Simulation summary

We ran the RPA on parting layers (on PBEsol's orbitals, with r2SCAN+D4's spacing and relaxation) on trigonal MoTeSe (space group P-3m1, no. 164) and found that its RPA exfoliation energy is 21.4 meV Å⁻².

When monoclinic Hf$_3$ZrO (space group Cm, no. 8) is calculated with r2SCAN+rVV10, the E$_{form}$ is -1.17 eV per atom.

We ran HSE06 on monoclinic AgCd$_2$GaSe$_2$S$_2$ (space group Cm, no. 8) and found that its calculated E$_g$ (direct) is 0.98 eV and its calculated band gap with SOC is 0.96 eV.

We ran r²SCAN on orthorhombic Sc$_4$Co$_3$Pt (space group Pmmm, no. 47) and found that its cell volume per atom is 16.2 Å3/atom.

We ran r2SCAN+rVV10 on the monoclinic BiSb$_3$Te$_3$S$_3$(1 0 0) surface (space group Cm, no. 8) and found that its γ$_{surf}$ is 0.14 J m⁻².

We ran r²SCAN on cubic Sr$_2$FeAlO$_6$ (space group Fm-3m, no. 225) and found that its E$_{form}$ is -2.62 eV per atom.

When cubic TiGeO$_4$ (space group F-43m, no. 216) is calculated with r²SCAN, the G is 23 GPa and the E is 64 GPa.

We ran r2SCAN+rVV10 on calcite CaCO3 (space group R-3c) and found that its G is 34 GPa and its E is 90 GPa. In the lab, it shows a shear modulus of 32 GPa (calcite, 298 K, polycrystalline average) and a Young's modulus of 85 GPa (calcite).

We ran r²SCAN on PuFeAl4 (space group Pmma) and found that its largest local moment is 4.83 Bohr magnetons, its volume magnetization μ$_{0M}$ is 0.00 T, its unsigned degree of spin polarisation at E$_F$ is 0.00 % and its magnetic energy difference ΔE = E$_{other}$ − E$_{FM}$ (lowest-energy other order) is -32 meV per magnetic atom.

We ran r²SCAN on tetragonal Ta$_2$B (space group I4/mcm, no. 140) and found that its elongation of the Wulff shape is 1, its Wulff shape flatness is 1.027, its Wulff-shape surface energy Σγ_hkl A$_{hkl}$/ΣA_hkl is 3.30 J m⁻², its energy of formation of a 5 nm nanocrystal is -0.239 eV per atom and its particle sphericity from the Wulff construction is 0.97.

When Sr7Nb6O21 (space group R-3) is calculated with PBEsol, the density ρ is 5.62 g/cm³, the E$_{hull}$ (compound itself excluded from the hull) is -2 meV per atom and the DOS at the Fermi level is 0.11 per eV per atom.

When tetragonal FeCu (space group P4/mmm, no. 123) is calculated with r²SCAN, the density ρ is 8.40 g/cm³, the E$_{hull}$ (compound itself excluded from the hull) is 130 meV per atom, the cohesive energy (E$_{coh}$) is 4.15 eV per atom and the DOS at the Fermi level is 0.53 per eV per atom.

We ran HSEsol on rhombohedral Bi$_6$O$_8$S (space group R-3, no. 148) and found that its calculated E$_g$ (direct) is 3.20 eV, its calculated band gap with SOC is 2.62 eV, its density ρ is 8.65 g/cm³ and its E$_{hull}$ (compound itself excluded from the hull) is 55 meV per atom.

When rhombohedral Cu$_2$TeCl$_2$ (space group R3, no. 146) is calculated with r2SCAN+rVV10, the G is 12 GPa and the E is 31 GPa.

When tetragonal Ce$_4$Ge$_2$Bi (space group I-42d, no. 122) is calculated with r2SCAN+rVV10, the density ρ is 7.43 g/cm³, the E$_{hull}$ (compound itself excluded from the hull) is 12 meV per atom, the cohesive energy (E$_{coh}$) is 4.90 eV per atom and the DOS at the Fermi level is 0.73 per eV per atom.

We ran HSE06 on triclinic Ag$_2$VO$_2$(AsO$_4$) (space group P-1, no. 2) and found that its calculated E$_g$ (direct) is 2.96 eV.

We ran r²SCAN on monoclinic Sc$_3$InS$_6$ (space group C2/c, no. 15) and found that its cell volume per atom is 21.8 Å3/atom.

When Hg3ZnSe4 (space group I-42m) is calculated with HSE06, the calculated bandgap energy is 0.39 eV.

We ran r²SCAN on the (021) surface of HfGe2 (space group Cmcm) (remark: on (021), with the saddle 0.25 eV below the gas) and found that its dissociative adsorption barrier of gas-phase H$_2$O (r2SCAN) is 0.00 eV.

When Bi2MgSnO6 (space group R3) is calculated with r2SCAN+rVV10, the density ρ is 8.32 g/cm³, the E$_{hull}$ (compound itself excluded from the hull) is 26 meV per atom and the cohesive energy (E$_{coh}$) is 4.58 eV per atom.

We ran r²SCAN on Tl2Ag2GeTe4 (space group Ibam) and found that its total magnetic moment per atom is 0.00 μ_B/atom.

When the cubic V$_7$Ge(1 0 0) surface (space group Pm-3, no. 200) is calculated with r²SCAN, the γ$_{surf}$ is 2.65 J m⁻².

When the hexagonal Ca$_2$Pd$_4$As$_3$(0001) surface (space group P-62m, no. 189) is calculated with r²SCAN, the γ$_{surf}$ is 0.98 J m⁻².

We ran r2SCAN+rVV10 on TmAgTe2 (space group P-3m1) and found that its density ρ is 7.93 g/cm³ and its E$_{hull}$ (compound itself excluded from the hull) is 8 meV per atom. In experiments on TmAgTe2 (trigonal, CuScS2 type, P3m1), the density is 7.93 g/cm³ (X-ray).